Computed values

Crystal  Case  Theory  Remark  Result
Ge(110), with one H on each top Ge atom  etch step (*Ge)(*GeH)2GeF + HF(g) + H2O(g) → (*Ge)(*GeH)GeF2 + *GeH2 + H2O(g) (HF breaking the Ge-Ge chain bond, with H2O as the proton's relay), 1.36 nm² cell  r2SCAN+rVV10  -  vibrational zero-point correction to ΔE‡ with respect to the pre-reaction adsorption complex -0.13 eV; vibrational zero-point correction to the saddle-point energy relative to the infinitely separated reactants 0.05 eV; zero-point energy correction to the co-adsorption energy of the two reactant molecules 0.17 eV; zero-point energy correction to the reaction energy from separated reactants to separated products 0.01 eV
clean Si(001)-2x1  reaction Si3H8(g) → SiH(SiH3)2* + H* (dissociative adsorption) at the two atoms of one dimer (bare Si and bare Si), A = 2.36 nm² per surface cell  r2SCAN+rVV10  -  ΔE_ZPE of the intrinsic activation barrier (adsorbed state → TS) -0.01 eV; ZPE contribution to the saddle-point energy relative to the separated reactants 0.00 eV; ZPE(adsorbed state before reaction) − ZPE(separated reactants) 0.00 eV; ΔZPE of reaction (separated reactants → product) 0.03 eV
otherwise H-covered Si(110)  reaction SiHCl3(g) → SiHCl2* + Cl* (dissociative adsorption; SiHCl2 goes to the Ge atom and Cl to the Si atom) at two bonded surface atoms (bare Si and bare Ge), 1.25 nm² cell  r2SCAN+rVV10  -  ΔE_ZPE of the intrinsic activation barrier (adsorbed state → TS) 0.00 eV; ZPE contribution to the saddle-point energy relative to the separated reactants 0.01 eV; ZPE(adsorbed state before reaction) − ZPE(separated reactants) 0.01 eV; ΔZPE of reaction (separated reactants → product) 0.04 eV
amorphous SiO2 with 4.1 OH per nm²  etch step (*O)3SiF + CH3F(g) → (*O)2SiF2 + *OCH3 (CH3F breaking the Si-O back bond), at the Si that starts bonded to F at 1.58, O at 1.60, O at 1.61 and O at 1.63 Å, whose 1.63 Å bond breaks, 1.45 nm² cell  r2SCAN+rVV10  one patch of a glass that a learned potential made; one site of one small amorphous model; the reference surface relaxed to a lower form; the surface is metastable, as it has a lower form  vibrational zero-point correction to ΔE‡ with respect to the pre-reaction adsorption complex -0.06 eV; vibrational zero-point correction to the saddle-point energy relative to the infinitely separated reactants -0.03 eV; ΔE_ZPE of adsorption into the pre-reaction state 0.03 eV; ΔZPE of reaction, from isolated reactants to product 0.04 eV
Ir(111) with 1.0 Cl per nm² on its terrace  etch step *IrCl3 + *Cl → IrCl4(g) (the Ir is an adatom, and takes Cl from the terrace), 1.02 nm² cell  r2SCAN+rVV10  -  ZPE correction to the activation energy -0.01 eV
(0001) surface of β-Si3N4 terminated by NH2 (6.0 nm⁻²) and NH (6.0 nm⁻²)  etch step (*N)2(*NH)Si(OH) + H2O(g) → (*N)2Si(OH)2···*NH2 (H2O adding across the Si-N back bond (to *NH)), simulation cell of 1.50 nm²  r2SCAN+rVV10  -  vibrational zero-point correction to ΔE‡ with respect to the pre-reaction adsorption complex -0.04 eV; vibrational zero-point correction to the saddle-point energy relative to the infinitely separated reactants 0.05 eV; ΔE_ZPE of adsorption into the pre-reaction state 0.08 eV; ΔZPE of reaction, from isolated reactants to product 0.16 eV
bare Mo(110)  reaction SiH2Cl2 → SiH2Cl* + Cl* (dissociative adsorption), 1.12 nm² cell  r2SCAN+rVV10  -  ΔE_ZPE of the intrinsic activation barrier (adsorbed state → TS) -0.02 eV; ZPE contribution to the saddle-point energy relative to the separated reactants -0.07 eV; ZPE(adsorbed state before reaction) − ZPE(separated reactants) -0.05 eV; ΔZPE of reaction (separated reactants → product) -0.08 eV
4H-SiC(0001):H (1 H per top Si)  etch step (*C)2SiF2 + HF(g) → (*C)SiF3 + *CH (HF breaking the Si-C back bond; once the site has reacted with 1 HF), simulation cell of 0.98 nm²  r2SCAN+rVV10  on the hexagonally stacked one of this polytype's two terraces  vibrational zero-point correction to ΔE‡ with respect to the pre-reaction adsorption complex -0.09 eV; vibrational zero-point correction to the saddle-point energy relative to the infinitely separated reactants -0.04 eV; ΔE_ZPE of adsorption into the pre-reaction state 0.05 eV